DFT results

rev-vdW-DF2 run on EtNH2 adsorbed on bare NiSi(010), in the setting Pnma, whose b is the shortest axis, coverage 0.89 per nm², intact (remark: not checked against measurements; the thin slab distorts; the surface is metastable, as it has a lower form) finished: adsorbate binding energy Eb (more negative = stronger binding) = -1.50 eV